Relaxed structures from a DFT study of the reaction AsH2C(CH3)3(g) + CH3* → AsHC(CH3)3* + CH4(g) (exchange with a surface group; the molecule's H atom bonds to the surface group's C atom, and the rest of the molecule stays on the surface) at a surface In atom on otherwise clean InP(111)A-2×2

They can include metastable forms and reference structures, such as a clean host or a free molecule. Learned potentials proposed many of the starting structures, and made any amorphous part.

A slab (AsC4H20In45P48), relaxed in r2SCAN+rVV10 with the first 33 atoms held:
118
Lattice="14.4172 0 0 7.2086 12.4857 0 0 0 30" pbc="T T F"
H 7.209 0 6
H 3.604 2.081 6
H 10.813 2.081 6
H 14.417 4.162 6
H 3.604 6.243 6
H 10.813 6.243 6
H 7.209 8.324 6
H 10.813 10.405 6
H 18.022 10.405 6
P 0 0 7.43
P 7.209 0 7.43
P 3.604 2.081 7.43
P 10.813 2.081 7.43
P 7.209 4.162 7.43
P 14.417 4.162 7.43
P 3.604 6.243 7.43
P 10.813 6.243 7.43
P 7.209 8.324 7.43
P 14.417 8.324 7.43
P 10.813 10.405 7.43
P 18.022 10.405 7.43
In 2.403 0 8.28
In 9.611 0 8.28
In 6.007 2.081 8.28
In 13.216 2.081 8.28
In 2.403 4.162 8.28
In 9.611 4.162 8.28
In 6.007 6.243 8.28
In 13.216 6.243 8.28
In 9.611 8.324 8.28
In 16.82 8.324 8.28
In 6.007 10.405 8.28
In 13.216 10.405 8.28
P 9.614 0.006 10.797
P 5.939 2.03 10.821
P 13.192 2.133 10.832
P 2.408 4.161 10.811
P 9.669 4.168 10.832
P 13.202 6.22 10.825
P 5.98 6.285 10.842
P 9.608 8.328 10.811
P 16.881 8.323 10.837
P 5.996 10.321 10.821
P 13.186 10.456 10.838
P 9.66 12.483 10.841
In 1.191 2.061 11.649
In 8.357 2.11 11.569
In 8.399 6.224 11.649
In 15.616 6.261 11.648
In 12.031 8.33 11.65
In 15.61 10.387 11.627
In 19.273 12.455 11.571
In 4.831 4.165 11.669
In 8.399 10.428 11.668
In 12.032 4.193 11.775
In 4.805 8.313 11.824
In 12.004 12.478 11.82
P 8.342 2.076 14.112
P 19.252 12.424 14.115
P 1.211 2.096 14.212
P 4.832 4.158 14.237
P 15.62 6.216 14.203
P 8.419 6.258 14.213
P 11.991 8.31 14.205
P 8.392 10.425 14.236
P 15.625 10.413 14.185
P 12.035 4.197 14.29
P 12 12.48 14.346
P 4.806 8.312 14.351
In 10.786 2.035 14.733
In 14.415 8.318 14.998
In 14.401 0.047 15.093
In 7.258 4.17 15.094
In 3.58 6.195 15.149
In 10.782 10.359 15.147
In 18.002 10.436 15.124
In 14.45 12.483 15.114
In 3.588 2.119 15.157
In 14.449 4.142 15.183
In 10.781 6.259 15.187
In 7.251 8.328 15.157
P 10.826 2.091 17.22
P 14.431 8.344 17.603
P 7.488 0.014 17.698
P 14.395 0.037 17.718
P 3.448 2.35 17.744
P 7.252 4.158 17.72
P 14.731 4.193 17.734
P 3.466 5.991 17.74
P 10.689 6.517 17.74
P 7.526 8.322 17.744
P 10.661 10.156 17.737
P 17.9 10.659 17.715
In 2.574 0.008 17.837
H 10.196 0.96 17.796
In 5.91 1.947 17.831
In 13.144 6.108 17.827
In 5.933 6.394 17.838
In 17.007 8.328 17.795
In 5.948 10.253 17.834
In 13.124 10.562 17.788
In 13.156 2.29 18.244
In 9.824 4.203 18.245
H 9.238 1.1 19.924
H 11.538 0.1 20.294
As 11.469 3.178 20.292
C 9.254 1.443 20.96
H 8.615 2.326 21.04
C 11.53 0.473 21.322
H 12.044 4.081 21.371
C 10.67 1.727 21.452
H 8.809 0.649 21.571
H 12.561 0.655 21.634
H 18.326 12.165 21.957
C 10.646 2.219 22.894
H 10.055 3.13 22.998
H 11.651 2.417 23.27
H 10.192 1.45 23.53

A slab (AsC4H20In45P48), relaxed in r2SCAN+rVV10 with the first 33 atoms held:
118
Lattice="14.4172 0 0 7.2086 12.4857 0 0 0 30" pbc="T T F"
H 7.209 0 6
H 3.604 2.081 6
H 10.813 2.081 6
H 14.417 4.162 6
H 3.604 6.243 6
H 10.813 6.243 6
H 7.209 8.324 6
H 10.813 10.405 6
H 18.022 10.405 6
P 0 0 7.43
P 7.209 0 7.43
P 3.604 2.081 7.43
P 10.813 2.081 7.43
P 7.209 4.162 7.43
P 14.417 4.162 7.43
P 3.604 6.243 7.43
P 10.813 6.243 7.43
P 7.209 8.324 7.43
P 14.417 8.324 7.43
P 10.813 10.405 7.43
P 18.022 10.405 7.43
In 2.403 0 8.28
In 9.611 0 8.28
In 6.007 2.081 8.28
In 13.216 2.081 8.28
In 2.403 4.162 8.28
In 9.611 4.162 8.28
In 6.007 6.243 8.28
In 13.216 6.243 8.28
In 9.611 8.324 8.28
In 16.82 8.324 8.28
In 6.007 10.405 8.28
In 13.216 10.405 8.28
P 2.461 -0.001 10.834
P 5.973 2.039 10.834
P 13.181 2.127 10.839
P 9.674 4.164 10.833
P 16.8 4.16 10.792
P 13.2 6.199 10.841
P 5.979 6.297 10.833
P 9.618 8.335 10.794
P 16.881 8.319 10.838
P 20.39 10.357 10.846
P 13.19 10.457 10.834
P 16.827 12.47 10.794
In 1.185 2.055 11.629
In 8.406 2.087 11.593
In 4.803 4.173 11.611
In 8.407 6.236 11.616
In 12.042 8.327 11.636
In 8.396 10.427 11.638
In 15.608 10.376 11.634
In 12.034 0.001 11.656
In 15.618 6.263 11.662
In 4.807 0.002 11.809
In 12.021 4.17 11.809
In 4.804 8.32 11.83
P 8.408 2.042 14.141
P 11.984 0.016 14.229
P 1.201 2.077 14.188
P 4.753 4.173 14.155
P 15.676 6.231 14.224
P 8.427 6.266 14.161
P 12.005 8.31 14.187
P 8.409 10.377 14.192
P 15.624 10.4 14.192
P 12.037 4.184 14.341
P 12.008 12.479 14.335
P 19.216 8.318 14.357
In 7.194 4.159 14.852
In 14.419 8.304 15.009
In 7.207 12.469 15.002
In 3.581 2.117 15.12
In 10.765 2.106 15.075
In 14.486 4.164 15.129
In 10.79 10.352 15.129
In 17.994 10.432 15.148
In 14.454 12.47 15.121
In 10.782 6.269 15.158
In 7.235 8.3 15.158
In 3.633 6.201 15.252
P 7.111 4.089 17.358
P 14.435 8.301 17.614
P 7.221 12.412 17.62
P 3.424 2.33 17.709
P 10.799 2.314 17.693
P 14.788 4.192 17.718
P 10.708 6.582 17.698
P 7.545 8.312 17.705
P 10.67 10.123 17.721
P 17.885 10.66 17.738
P 14.696 12.475 17.708
In 5.88 1.896 17.757
P 3.527 6.008 17.84
In 13.129 6.064 17.802
In 17.014 8.314 17.849
In 5.908 10.162 17.805
In 13.138 10.523 17.788
In 9.818 12.465 17.785
In 13.326 2.192 17.851
H 10.278 1.075 18.146
In 6.041 6.305 18.159
In 9.44 4.486 18.331
As 7.822 5.454 20.301
H 9.823 7.689 20.478
H 8.257 8.396 20.858
H 7.315 4.232 21.048
C 9.085 7.817 21.273
H 10.565 5.544 21.665
C 8.611 6.481 21.835
H 9.544 8.407 22.074
C 9.782 5.695 22.411
H 6.67 7.225 22.479
H 9.47 4.716 22.783
C 7.528 6.689 22.888
H 10.22 6.249 23.25
H 7.176 5.741 23.299
H 7.931 7.285 23.716

A slab (AsC4H20In45P48), relaxed in r2SCAN+rVV10 with the first 33 atoms held:
118
Lattice="14.4172 0 0 7.2086 12.4857 0 0 0 30" pbc="T T F"
H 7.209 0 6
H 3.604 2.081 6
H 10.813 2.081 6
H 14.417 4.162 6
H 3.604 6.243 6
H 10.813 6.243 6
H 7.209 8.324 6
H 10.813 10.405 6
H 18.022 10.405 6
P 0 0 7.43
P 7.209 0 7.43
P 3.604 2.081 7.43
P 10.813 2.081 7.43
P 7.209 4.162 7.43
P 14.417 4.162 7.43
P 3.604 6.243 7.43
P 10.813 6.243 7.43
P 7.209 8.324 7.43
P 14.417 8.324 7.43
P 10.813 10.405 7.43
P 18.022 10.405 7.43
In 2.403 0 8.28
In 9.611 0 8.28
In 6.007 2.081 8.28
In 13.216 2.081 8.28
In 2.403 4.162 8.28
In 9.611 4.162 8.28
In 6.007 6.243 8.28
In 13.216 6.243 8.28
In 9.611 8.324 8.28
In 16.82 8.324 8.28
In 6.007 10.405 8.28
In 13.216 10.405 8.28
P 9.611 -0.001 10.8
P 5.97 2.035 10.835
P 13.187 2.131 10.837
P 9.668 4.163 10.837
P 16.817 4.162 10.799
P 13.194 6.202 10.831
P 5.976 6.291 10.835
P 9.61 8.322 10.799
P 16.88 8.324 10.832
P 5.983 10.348 10.832
P 13.186 10.456 10.836
P 9.669 12.482 10.835
In 1.194 2.058 11.631
In 8.39 2.099 11.62
In 4.821 4.166 11.642
In 8.396 6.225 11.636
In 15.613 6.264 11.639
In 12.034 8.325 11.631
In 8.401 10.421 11.641
In 15.607 10.381 11.63
In 19.25 12.477 11.618
In 4.804 0 11.815
In 12.021 4.175 11.798
In 4.805 8.322 11.819
P 1.21 2.08 14.191
P 8.388 2.076 14.179
P 4.775 4.174 14.195
P 15.668 6.239 14.188
P 8.403 6.256 14.192
P 12.006 8.322 14.188
P 8.407 10.354 14.192
P 15.62 10.407 14.186
P 19.223 12.464 14.181
P 12.038 4.197 14.331
P 19.219 8.327 14.336
P 12.009 12.483 14.341
In 10.801 2.065 14.959
In 7.181 4.18 15.012
In 14.424 8.304 15.002
In 7.229 12.457 14.989
In 3.588 2.12 15.143
In 14.493 4.177 15.111
In 10.772 6.293 15.131
In 10.784 10.361 15.131
In 17.992 10.428 15.138
In 14.457 12.475 15.128
In 3.623 6.226 15.222
In 7.215 8.291 15.201
P 10.882 2.179 17.571
P 7.082 4.166 17.586
P 14.414 8.307 17.605
P 7.248 12.386 17.608
P 3.451 2.321 17.733
P 14.797 4.211 17.705
P 17.885 6.012 17.75
P 10.672 6.541 17.723
P 7.501 8.293 17.729
P 10.677 10.115 17.719
P 17.871 10.664 17.717
P 14.714 12.466 17.714
In 5.913 1.893 17.817
In 13.407 2.168 17.819
In 13.126 6.07 17.797
In 16.999 8.311 17.825
In 5.894 10.155 17.815
In 13.136 10.529 17.788
In 9.838 12.456 17.8
In 9.551 4.328 17.871
H 10.243 0.995 18.021
In 5.906 6.405 18.447
H 19.116 8.52 20.161
H 7.152 8.841 20.747
As 6.349 5.924 21.009
H 5.013 5.202 21.15
H 18.073 7.511 21.172
C 18.899 8.226 21.194
H 18.56 9.126 21.724
C 6.876 8.63 21.785
C 5.716 7.643 21.871
H 7.764 8.246 22.291
H 6.6 9.577 22.264
C 5.401 7.328 23.33
H 4.567 6.628 23.415
H 6.262 6.891 23.839
H 5.125 8.247 23.861
